Simulation summary

r²SCAN+D3(BJ) predicts that a (111) slab of O1 Sn2 Ti6 (Fm-3m) (19.1 Å film) has a workfunction of 4.30 eV.
GAM predicts that a (001) slab of Au1 Ba8 In2 (C2/m) (22.7 Å film) (remark: doubtful: the cells may differ in a second way, such as a distortion that only some of them made, so their differences needn't come from the stated change) has a workfunction of 2.27 eV.
vdW-DF-C09 predicts that the (11-20) surface of TiCuAl (P-6m2) (8.4 Å film) has a workfunction of 4.24 eV.
DFT (r2SCAN) predicts that the (110) surface of Pt3Au (Pmmm) (11.4 Å film) has a workfunction of 5.68 eV.
DFT-PBEsol gives the (010) surface of Ni3AgSn3 (Cm) (6.1 Å film) a workfunction of 4.48 eV.
optB88-vdW gives the (100) surface of NbVB (I4/mmm) (6.6 Å film) a workfunction of 3.65 eV.
PBEsol+D3(BJ) gives a (11-20) slab of Bi2 Sb2 Te3 (R-3m) (10.9 Å film) a workfunction of 4.47 eV.
DFT-PBEsol predicts that a (010) slab of Mg1 N5 Ti4 (Immm) (6.3 Å film) has a workfunction of 2.96 eV.
DFT-PBEsol gives a (11-20) slab of In1 Mg2 N1 (R-3m) (4.8 Å film) a workfunction of 4.11 eV.
DFT-PBEsol gives a (001) slab of Cu8 Ni1 (I4/mmm) (7.1 Å film) a workfunction of 4.75 eV.
DFT (r2SCAN) predicts that a (110) slab of Hf3 Mn4 Ta1 (P4/mmm) (4.4 Å film) (remark: doubtful) has a workfunction of 4.27 eV.
WC predicts that a (11-20) slab of Au1 C1 Mn2 (R-3m) (5.8 Å film) has a workfunction of 4.05 eV.
hybrid DFT (HSE06) predicts that a (110) slab of Sn1 V1 W1 (I4/mmm) (4.5 Å film) (remark: doubtful) has a workfunction of 4.72 eV.
r²SCAN+D3(BJ)-ATM predicts that a (010) slab of Au3 Sb1 Sn2 (C2/c) (8.5 Å film) has a workfunction of 4.51 eV.
DFT-PBEsol gives a (10-10) slab of Cu1 In1 (P6/mmm) (15.3 Å film) a workfunction of 4.39 eV.
DFT (r2SCAN) gives a (100) slab of Co1 S4 Ti2 (C2/m) (11.0 Å film) (remark: doubtful) a workfunction of 3.28 eV.